BiInO4 (space group I4_1md), ion: Cu, by: interstitial, directions: 1 | r2SCAN (on a learned potential's structures, which DFT didn't relax again where its forces were small, with any size correction from that potential's own relaxations) | interstitial Cu migration barrier along the lowest-energy path 0.191 eV
Ba3In2O6 (space group I4/mmm) | r2SCAN (on a learned potential's structures, which DFT didn't relax again where its forces were small, with any size correction from that potential's own relaxations) | interstitial Cu migration barrier along the lowest-energy path 0.298 eV
Al2SnO5 (space group Cmcm) | r2SCAN (on a learned potential's structures, which DFT didn't relax again where its forces were small, with any size correction from that potential's own relaxations) (remark: here with no correction for the supercell's size) | interstitial Cu migration barrier along the lowest-energy path 0.833 eV
ScSiO3 (space group P-31m) | r2SCAN (on a learned potential's structures, which DFT didn't relax again where its forces were small, with any size correction from that potential's own relaxations) | interstitial Cu migration barrier along the lowest-energy path 0.42 eV
Sr2NiWO6 (space group I4/m) | r2SCAN+U (on a learned potential's structures, which DFT didn't relax again where its forces were small, with any size correction from that potential's own relaxations) | interstitial Cu migration barrier along the lowest-energy path 0.572 eV
La2MgGeO6 (space group R-3), ion: Cu, by: interstitial, directions: 1 | r2SCAN (on a learned potential's structures, which DFT didn't relax again where its forces were small, with any size correction from that potential's own relaxations) | interstitial Cu migration barrier along the lowest-energy path 0.726 eV
ScGaO3 (space group C2/m), ion: Cu, by: interstitial, directions: 1 | r2SCAN (on a learned potential's structures, which DFT didn't relax again where its forces were small, with any size correction from that potential's own relaxations) | interstitial Cu migration barrier along the lowest-energy path 0.144 eV
RbB3O5 (space group P2_12_12_1), ion: Cu, by: interstitial, directions: 1 | r2SCAN (on a learned potential's structures, which DFT didn't relax again where its forces were small, with any size correction from that potential's own relaxations) (remark: here with no correction for the supercell's size) | interstitial Cu migration barrier along the lowest-energy path 0.768 eV
X2-Lu2SiO5 (space group C2/c) | r2SCAN (on a learned potential's structures, which DFT didn't relax again where its forces were small, with any size correction from that potential's own relaxations) | interstitial Cu migration barrier along the lowest-energy path 0.968 eV
Hf(CN2)2 (space group Pbcn) | r2SCAN (on a learned potential's structures, which DFT didn't relax again where its forces were small, with any size correction from that potential's own relaxations) | interstitial Cu migration barrier along the lowest-energy path 0.577 eV
TiV3O9 (space group Cc) | r2SCAN+U (on a learned potential's structures, which DFT didn't relax again where its forces were small, with any size correction from that potential's own relaxations) | interstitial Cu migration barrier along the lowest-energy path 0.467 eV
Ga2TiO5 (space group Cmcm), ion: Cu, by: interstitial, directions: 1 | r2SCAN (on a learned potential's structures, which DFT didn't relax again where its forces were small, with any size correction from that potential's own relaxations) (remark: here with no correction for the supercell's size) | interstitial Cu migration barrier along the lowest-energy path 1.077 eV
orthorhombic perovskite TbScO3 | r2SCAN (on a learned potential's structures, which DFT didn't relax again where its forces were small, with any size correction from that potential's own relaxations) | interstitial Cu migration barrier along the lowest-energy path 0.402 eV
grattarolaite (Fe3O3(PO4)) (space group R3m) | r2SCAN+U (on a learned potential's structures, which DFT didn't relax again where its forces were small, with any size correction from that potential's own relaxations) | interstitial Cu migration barrier along the lowest-energy path 0.444 eV
NaBO2 (space group R-3c) | r2SCAN (on a learned potential's structures, which DFT didn't relax again where its forces were small, with any size correction from that potential's own relaxations) | interstitial Cu migration barrier along the lowest-energy path 0.465 eV
Ba2NdBiO6 (space group C2/m) | r2SCAN (on a learned potential's structures, which DFT didn't relax again where its forces were small, with any size correction from that potential's own relaxations) (remark: here with no correction for the supercell's size) | interstitial Cu migration barrier along the lowest-energy path 1.31 eV
NaYMg30O32 (space group P4/mmm) | r2SCAN (on a learned potential's structures, which DFT didn't relax again where its forces were small, with any size correction from that potential's own relaxations) (remark: here with no correction for the supercell's size) | interstitial Cu migration barrier along the lowest-energy path 0.618 eV
Ho3ScO6 (space group R-3) | r2SCAN (on a learned potential's structures, which DFT didn't relax again where its forces were small, with any size correction from that potential's own relaxations) | interstitial Cu migration barrier along the lowest-energy path 1.053 eV
HfSnO4 (space group Cmmm), ion: Cu, by: interstitial, directions: 1 | r2SCAN (on a learned potential's structures, which DFT didn't relax again where its forces were small, with any size correction from that potential's own relaxations) | interstitial Cu migration barrier along the lowest-energy path 0.176 eV
AgPtO2 (space group P2/m) | r2SCAN (on a learned potential's structures, which DFT didn't relax again where its forces were small, with any size correction from that potential's own relaxations) | interstitial Cu migration barrier along the lowest-energy path 0.304 eV
La2MgO4 (space group Cmce), ion: Cu, by: interstitial, directions: 1 | r2SCAN (on a learned potential's structures, which DFT didn't relax again where its forces were small, with any size correction from that potential's own relaxations) | interstitial Cu migration barrier along the lowest-energy path 0.249 eV
VB3 (space group C2/m), ion: Cu, by: interstitial, directions: 1 | r2SCAN (on a learned potential's structures, which DFT didn't relax again where its forces were small, with any size correction from that potential's own relaxations) | interstitial Cu migration barrier along the lowest-energy path 1.45 eV
MgAs2O6 (space group P-31m) | r2SCAN+U (on a learned potential's structures, which DFT didn't relax again where its forces were small, with any size correction from that potential's own relaxations) | interstitial Cu migration barrier along the lowest-energy path 0.11 eV
Bi2InO4F (space group C2/m) | r2SCAN (on a learned potential's structures, which DFT didn't relax again where its forces were small, with any size correction from that potential's own relaxations) | interstitial Cu migration barrier along the lowest-energy path 0.586 eV
Ho3Ga5O12 (space group Ia-3d) | r2SCAN (on a learned potential's structures, which DFT didn't relax again where its forces were small, with any size correction from that potential's own relaxations) | interstitial Cu migration barrier along the lowest-energy path 0.254 eV
stolzite (PbWO4) | r2SCAN (on a learned potential's structures, which DFT didn't relax again where its forces were small, with any size correction from that potential's own relaxations) | interstitial Cu migration barrier along the lowest-energy path 0.469 eV
RaSrNb4N8 (space group P-31m) | r2SCAN (on a learned potential's structures, which DFT didn't relax again where its forces were small, with any size correction from that potential's own relaxations) | interstitial Cu migration barrier along the lowest-energy path 0.811 eV
Zr3SiO8 (space group I-42m), ion: Cu, by: interstitial, directions: 1 | r2SCAN (on a learned potential's structures, which DFT didn't relax again where its forces were small, with any size correction from that potential's own relaxations) | interstitial Cu migration barrier along the lowest-energy path 0.945 eV
BaSrNiWO6 (space group P4/nmm), ion: Cu, by: interstitial, directions: 1 | r2SCAN+U (on a learned potential's structures, which DFT didn't relax again where its forces were small, with any size correction from that potential's own relaxations) (remark: here with no correction for the supercell's size) | interstitial Cu migration barrier along the lowest-energy path 0.813 eV